First-principles data

Task: estimate the r2SCAN+rVV10 result for Ge₂V₂Te₅ in P3̄m1 (29% unlike-species pairs, P3̄m1 ordering) (remark: doubtful).
Answer: density of states within about 0.4 eV of the Fermi level 0.595 states/eV per atom and spin polarisation near the Fermi level 87.18 %

Task: estimate the DFT (PBEsol) result for MnFeCoPt intermetallic in Pmm2.
Answer: density of states within about 0.4 eV of the Fermi level 1.066 states/eV per atom and largest spin moment on one atom 2.609 μB

Task: estimate the PBE+D3(BJ) result for Sr₃Co₂O₅Cl₂ in I4/mmm (ε = +1.5% along [110], all other strain components zero).
Answer: density of states within about 0.4 eV of the Fermi level 0.586 states/eV per atom, spin polarisation near the Fermi level -67.05 %, energy relative to the unstrained cell 1.843 meV/atom and uniaxial stress, positive in tension 2.309 GPa

Q: What does DFT (PBE) give for CaMnSO₂ in P4/mmm (under 4 GPa)?
A: The density of states within about 0.4 eV of the Fermi level is 0.264 states/eV per atom and the largest spin moment on one atom is 2.514 μB.

Q: What does DFT (PBE) give for Hf2WTaO8 in Cmmm (-2% biaxial strain in the (001) plane) (remark: doubtful)?
A: The density of states within about 0.4 eV of the Fermi level is 0.520 states/eV per atom.

Task: estimate the r2SCAN meta-GGA result for ε-cobalt in P4₁32.
Answer: density of states within about 0.4 eV of the Fermi level 0.906 states/eV per atom, spin polarisation near the Fermi level -71.65 % and largest spin moment on one atom 1.864 μB
Measurements on Co (P63/mmc) find an ordered moment of 1.72 μB (for Co, 0 K, neutron diffraction).

Task: estimate the DFT (PBEsol) result for the cobalt platinum silicide Co₃PtSi₈ in Cmmm (under 4 GPa).
Answer: density of states within about 0.4 eV of the Fermi level 0.281 states/eV per atom

Q: What does DFT (PBE) give for nickel in I4/mmm (remark: doubtful)?
A: The density of states within about 0.4 eV of the Fermi level is 2.139 states/eV per atom.

Q: What does SCAN give for aluminum in R3̄m?
A: The density of states within about 0.4 eV of the Fermi level is 0.200 states/eV per atom.

Q: What does DFT-LDA give for the titanium vanadium cobalt silicide TiVCo₂Si₂ in P2₁/m (+2% (001) biaxial strain, out-of-plane dimension fixed) (remark: doubtful: the average over energy may be far from the value at the Fermi level itself, and can even change the other way)?
A: The density of states within about 0.4 eV of the Fermi level is 0.779 states/eV per atom.

Q: What does DFT (PBEsol) give for HfCo₆Ge₄Si₂ in P6̄m2?
A: The density of states within about 0.4 eV of the Fermi level is 0.667 states/eV per atom.

Task: estimate the DFT (PBE) result for AgCu₁₁Al₄ intermetallic in P4̄m2 (under 9 GPa).
Answer: density of states within about 0.4 eV of the Fermi level 0.290 states/eV per atom

Q: What does PBE+D4 give for SbGa7PAs7 in Cm?
A: The density of states within about 0.4 eV of the Fermi level is 0.080 states/eV per atom.

Q: What does r2SCAN meta-GGA give for the niobium vanadium selenide Nb₄VSe₈ in P6₃/mmc?
A: The density of states within about 0.4 eV of the Fermi level is 0.354 states/eV per atom, the spin polarisation near the Fermi level is 16.39 % and the largest spin moment on one atom is 1.904 μB.

Task: estimate the DFT-LDA result for niobium dioxide in Pa3̄.
Answer: density of states within about 0.4 eV of the Fermi level 0.760 states/eV per atom

Task: estimate the AM05 result for MnRuPtNi5 in Immm.
Answer: density of states within about 0.4 eV of the Fermi level 1.317 states/eV per atom, spin polarisation near the Fermi level -8.52 % and largest spin moment on one atom 3.261 μB

Q: What does DFT (PBE) give for ordered Ta₀.₂₅Nb₀.₇₅O₂ in Pmmm?
A: The density of states within about 0.4 eV of the Fermi level is 0.464 states/eV per atom.

Task: estimate the rev-vdW-DF2 result for B₃N₂As in P6̄m2.
Answer: density of states within about 0.4 eV of the Fermi level 0.135 states/eV per atom

Task: estimate the DFT (PBEsol) result for Fe₃Pt₄Ni₅ intermetallic in Pmmm.
Answer: density of states within about 0.4 eV of the Fermi level 0.954 states/eV per atom, spin polarisation near the Fermi level -49.15 % and largest spin moment on one atom 2.995 μB

Task: estimate the LAK result for ordered W₀.₅Mo₀.₅N in P6̄m2 (25% unlike-species pairs, P6̄m2 ordering).
Answer: density of states within about 0.4 eV of the Fermi level 0.555 states/eV per atom

Q: What does GFN1-xTB (tight binding) give for GeSi₈C₃ in Cm (ε_[001] = +2%, uniaxial)?
A: The density of states within about 0.4 eV of the Fermi level is 0.167 states/eV per atom, the energy relative to the unstrained cell is 3.206 meV/atom and the uniaxial stress, positive in tension is 2.956 GPa.

Q: What does LAK give for the iridium germanide Ir₃Ge₇ in Im3̄m (ε_[001] = +1%, uniaxial)?
A: The density of states within about 0.4 eV of the Fermi level is 0.134 states/eV per atom.

Task: estimate the DFT (PBE) result for ordered Hf₀.₅Ti₀.₅S₀.₅Se₁.₅ in P3m1.
Answer: density of states within about 0.4 eV of the Fermi level 0.224 states/eV per atom

Q: What does GFN1-xTB (tight binding) give for MoSi₇C₈ in R3m (ε_[0001] = -0.5%, uniaxial)?
A: The density of states within about 0.4 eV of the Fermi level is 0.124 states/eV per atom.

Task: estimate the DFT (PBEsol) result for the ruthenium cobalt nickel silicide RuCo₂NiSi₈ in Cm (under 12 GPa).
Answer: density of states within about 0.4 eV of the Fermi level 0.322 states/eV per atom

Q: What does DFT (PBEsol) give for the hafnium vanadium chromium nitride Hf₄VCr₂N₇ in C2/m (remark: doubtful)?
A: The density of states within about 0.4 eV of the Fermi level is 0.450 states/eV per atom, the spin polarisation near the Fermi level is 23.74 % and the largest spin moment on one atom is 2.233 μB.

Task: estimate the RPBE result for the titanium iridium oxide TiIr₃O₈ in Cmmm (ε_[001] = -1%, uniaxial) (remark: doubtful: the average over energy may be far from the value at the Fermi level itself, and can even change the other way).
Answer: density of states within about 0.4 eV of the Fermi level 0.409 states/eV per atom

Task: estimate the DFT (PBE) result for ordered SnS₀.₂₅Se₁.₂₅Te₀.₅ in P3m1.
Answer: density of states within about 0.4 eV of the Fermi level 0.276 states/eV per atom

Task: estimate the PBEsol+SOC result for palladium diselenide in Pa3̄.
Answer: density of states within about 0.4 eV of the Fermi level 0.559 states/eV per atom

Task: estimate the rSCAN result for Zr₃CN₂ in C2/m (50% unlike-species pairs, C2/m ordering).
Answer: density of states within about 0.4 eV of the Fermi level 0.266 states/eV per atom

Task: estimate the r2SCAN meta-GGA result for Te₂SO₉ in Cmmm (under 8 GPa).
Answer: density of states within about 0.4 eV of the Fermi level 0.127 states/eV per atom

Q: What does DFT (PBE) give for the tantalum iridium oxide TaIr₃O₈ in Cmmm (ε_[001] = -0.75%, uniaxial) (remark: doubtful: the average over energy may be far from the value at the Fermi level itself, and can even change the other way)?
A: The density of states within about 0.4 eV of the Fermi level is 0.347 states/eV per atom.